Simulation summary

According to DFT (r2SCAN), CsAgF5 in C2/m (on the lattice of FrAgF5) has an average nearest-neighbor distance of 2.131 Å and a ⟨d⟩ from the Cs site to its 14 NNs of 3.336 Å.
According to DFT (r2SCAN), AlB4Zn in P6/mmm (using the MgAlB4 cell parameters) has an average nearest-neighbor distance of 1.975 Å and a ⟨d⟩ from the Zn site to its 12 NNs of 2.492 Å.
At the DFT (r2SCAN) level, Heusler AlCo2Ta (-2.25% [110] uniaxial strain, lateral dimensions fixed) shows an average nearest-neighbor distance of 2.524 Å, a shortest Co nearest-neighbour distance of 2.522 Å and a maximum distance from Co to its first-shell neighbors of 2.567 Å.
According to hybrid DFT (HSE06), Hg2Cd4S3Se3 in P3m1 (on the lattice of Hg2Zn4S3Se3) has an average nearest-neighbor distance of 2.461 Å and a ⟨d⟩ from the Cd site to its 4 NNs of 2.484 Å.
According to DFT (r2SCAN), ordered CrIn0.5Ga0.5O4 in Imm2 (using the Mo2InGaO8 cell parameters) has an average nearest-neighbor distance of 1.910 Å and a ⟨d⟩ from the Cr site to its 6 NNs of 1.936 Å.
According to DFT (r2SCAN), AuC2Rb in P4/mmm (-4.5% [001] uniaxial strain, lateral dimensions fixed) has an average nearest-neighbor distance of 1.884 Å, a shortest C nearest-neighbour distance of 1.215 Å and a maximum distance from C to its first-shell neighbors of 1.215 Å.
According to DFT (r2SCAN), AlO6Sr2Ta in Fm-3m (using the Ba2AlTaO6 cell parameters) has an average nearest-neighbor distance of 2.147 Å and a ⟨d⟩ from the Sr site to its 12 NNs of 2.819 Å.
According to DFT (r2SCAN), CdCu2PbS4 in I-42m (using the Cu2CdGeS4 cell parameters) has an average nearest-neighbor distance of 2.287 Å and a ⟨d⟩ from the Pb site to its 4 NNs of 2.499 Å.
According to DFT (r2SCAN), ordered AlP0.5Sb0.5 in R3m (using the Ga2PSb cell parameters) has an average nearest-neighbor distance of 2.443 Å and a ⟨d⟩ from the Al site to its 4 NNs of 2.517 Å.
At the DFT (r2SCAN) level, F3La3SSe2 in R32 (using the Y3Se2SF3 cell parameters) shows an average nearest-neighbor distance of 2.515 Å and a ⟨d⟩ from the La site to its 3 NNs of 2.281 Å.
According to DFT (PBEsol), Ti2Mn3Fe in R-3m (on the lattice of Sc2Mn3Fe) has an average nearest-neighbor distance of 2.536 Å and a ⟨d⟩ from the Ti site to its 16 NNs of 2.872 Å.
According to DFT (r2SCAN), CGaMn2 in P6_3/mmc (using the Mo2GaC cell parameters) has an average nearest-neighbor distance of 2.253 Å and a ⟨d⟩ from the Mn site to its 3 NNs of 2.064 Å.
According to DFT (r2SCAN), Al2CuGaLa in Imm2 (using the LaPdGaAl2 cell parameters) has an average nearest-neighbor distance of 2.636 Å and a ⟨d⟩ from the Cu site to its 5 NNs of 2.495 Å.
At the DFT (PBEsol) level, Sb4Ta in C2/c (using the VSb4 cell parameters) shows an average nearest-neighbor distance of 2.681 Å and a ⟨d⟩ from the Ta site to its 6 NNs of 2.713 Å.
At the DFT (r2SCAN) level, C6Si5Sn in P3m1 (ε_biax = -2.4% in the (0001) plane, all other strains zero) shows an average nearest-neighbor distance of 1.880 Å, a shortest Sn nearest-neighbour distance of 2.025 Å and a maximum distance from Sn to its first-shell neighbors of 2.181 Å.
According to DFT (r2SCAN), Lu2O6TiZn in R-3 (using the La2ZnTiO6 cell parameters) has an average nearest-neighbor distance of 2.046 Å and a ⟨d⟩ from the Lu site to its 3 NNs of 2.203 Å.
According to DFT (r2SCAN), AlCsS2 in C2/c (+2.4% [010] uniaxial strain, lateral dimensions fixed) has an average nearest-neighbor distance of 2.624 Å, a shortest Cs nearest-neighbour distance of 3.726 Å and a maximum distance from Cs to its first-shell neighbors of 3.820 Å.
At the DFT (r2SCAN) level, CoCu2Ru2 in Immm (using the Ru2Rh2Co cell parameters) shows an average nearest-neighbor distance of 2.603 Å and a ⟨d⟩ from the Cu site to its 12 NNs of 2.651 Å.
According to hybrid DFT (HSE06), Fr2I5NbSe in I4mm (using the Fr2NbSeBr5 cell parameters) has an average nearest-neighbor distance of 2.951 Å and an average distance from the I site to its first coordination shell of 2.825 Å.
At the DFT (r2SCAN) level, B3 BeSe (ε_biax = +2.4% in the (111) plane, all other strains zero) shows an average nearest-neighbor distance of 2.249 Å, a shortest Se nearest-neighbour distance of 2.249 Å and a maximum distance from Se to its first-shell neighbors of 2.281 Å.
At the r2SCAN+D3(BJ) level, Cl6Rb2Zr in R-3 (ε_biax = +3.6% in the (11-20) plane, all other strains zero) shows an average nearest-neighbor distance of 2.713 Å, a shortest Zr nearest-neighbour distance of 2.473 Å and a maximum distance from Zr to its first-shell neighbors of 2.481 Å.
According to DFT (r2SCAN), ordered NiMo0.5W0.5Ge2Si2 in C222 (using the Ti2MoWGe4Si4 cell parameters) (remark: doubtful: the cells may differ in a second way, such as a distortion that only some of them made, so their differences needn't come from the stated change) has an average nearest-neighbor distance of 2.459 Å and a ⟨d⟩ from the Ni site to its 14 NNs of 2.885 Å.
According to DFT (r2SCAN), LaRb2S4Sc in P-3m1 (using the Rb2YScS4 cell parameters) has an average nearest-neighbor distance of 2.866 Å and a ⟨d⟩ from the La site to its 6 NNs of 2.835 Å.
According to DFT (r2SCAN), ordered Cs1.5K0.5LiP in Pm (sheared by +3.38% between the [001] and [010] axes) has an average nearest-neighbor distance of 2.992 Å, a shortest Cs nearest-neighbour distance of 3.578 Å and a maximum distance from Cs to its first-shell neighbors of 4.637 Å.